DFT results

At the ωB97M-V/SMD//B3LYP-D4 with 12 explicit outer waters and a learned potential's vibrations level, the aqueous conversion of [YCl2(OH)(H2O)4] (capped trigonal prismatic, singlet) to [YCl2(OH)(H2O)5] (dodecahedral, singlet) (balanced with H2O(l)) (remark: not checked against measurements; unsure by about 10 kJ/mol; a species may have a lower form) shows a standard Gibbs free energy change at 25 °C of 3.0 kJ mol⁻¹.
At the PBE0-D3(BJ)/SMD//B3LYP-D4 with no outer waters level, the aqueous conversion of [TiO(H2O)5]²⁺ (octahedral, singlet) to [Ti(OH)2(H2O)4]²⁺ (octahedral, singlet) (balanced with H2O(l)) (remark: not checked against measurements) shows a standard Gibbs free energy change at 25 °C of 5.5 kJ mol⁻¹.
According to PBE0-D3(BJ)/SMD//B3LYP-D4 with no outer waters, the aqueous conversion of [Zn(C2H2N3)(H2O)5]⁺ (octahedral, singlet, ligand bound by 1 ring N) to [Zn(C2H3N3)(OH)(H2O)2]⁺ (tetrahedral, singlet, ligand bound by 1 ring N, protonated at ring N) (balanced by liquid water; ligand, in any protonation state: 1,2,4-triazole) (remark: not checked against measurements) has a standard Gibbs free energy change at 25 °C of -1.1 kJ mol⁻¹.
At the ωB97M-V/SMD//B3LYP-D4 with no outer waters level, the aqueous conversion of [Cu(C2H2N3)(H2O)5]⁺ (octahedral, doublet, ligand bound by 1 ring N) to [Cu(C2H2N3)(H2O)4]⁺ (square pyramidal, doublet, ligand bound by 1 ring N) (balanced by liquid water; ligand, in any protonation state: 1,2,4-triazole) (remark: not checked against measurements) shows a standard Gibbs free energy change at 25 °C of 1.8 kJ mol⁻¹.
At the LC-ωPBE-D3(BJ)/SMD//B3LYP-D4 with no outer waters level, the aqueous conversion of [Ni(C2H4NO2)2(H2O)2] (octahedral, triplet, ligand bound by 2 amine N and 2 carboxyl O) to [Ni(C2H4NO2)2(H2O)3] (octahedral, triplet, ligand bound by 2 amine N and 1 carboxyl O) (balanced by liquid water; ligand, in any protonation state: glycinate) (remark: not checked against measurements) shows a standard Gibbs free energy change at 25 °C of 28.7 kJ mol⁻¹.
According to r²SCAN-D4/SMD//B3LYP-D4 with no outer waters, the aqueous conversion of [Bi(C3H4N2)(H2O)7]³⁺ (dodecahedral, singlet, ligand bound by 1 ring N, protonated at ring N) to [Bi(C3H4N2)(H2O)6]³⁺ (pentagonal bipyramidal, singlet, ligand bound by 1 ring N, protonated at ring N) (balanced by liquid water; ligand, in any protonation state: pyrazole) (remark: not checked against measurements) has a standard Gibbs free energy change at 25 °C of 14.3 kJ mol⁻¹.
According to r²SCAN-D4/SMD//B3LYP-D4 with no outer waters, the aqueous conversion of [Ni(P2O7)(H2O)4]²⁻ (octahedral, triplet, ligand bound by 2 phosphoryl O) to [Ni(P2O7)(H2O)5]²⁻ (octahedral, triplet, ligand bound by 1 phosphoryl O) (balanced by liquid water; ligand, in any protonation state: pyrophosphate) (remark: not checked against measurements) has a standard Gibbs free energy change at 25 °C of 25.2 kJ mol⁻¹.
According to r²SCAN-D4/SMD//B3LYP-D4 with no outer waters, the aqueous conversion of [VO2(C2H4NO2)(H2O)] (distorted trigonal bipyramidal, singlet, ligand bound by 1 amine N and 1 carboxyl O) to [VO2(C2H4NO2)(H2O)2] (octahedral, singlet, ligand bound by 1 amine N and 1 carboxyl O) (balanced by liquid water; ligand, in any protonation state: glycinate) (remark: not checked against measurements) has a standard Gibbs free energy change at 25 °C of 11.6 kJ mol⁻¹.